First-principles data

PET-MAD-S 1.6+D3(BJ) (machine-learned potential) gives trigonal CaZn2S2Te (P3m1) (remark: without LO-TO splitting) a highest zone-center phonon frequency of 327 cm⁻¹.
DFT (PBEsol) predicts that Ba2CaF6 (Immm) (remark: doubtful) has a hole mass (harmonic mean over directions) of 3.939 m_e.
DFT (r2SCAN) gives tetragonal SrMgZnGa2 (I-4m2) (+1.5% (110) biaxial strain) (remark: without LO-TO splitting) a highest zone-center phonon frequency of 240 cm⁻¹.
DFT-LDA predicts that rhombohedral ordered Rb2Se0.5Te0.5 (R-3m) has a volume of 43.3 Å³ per atom.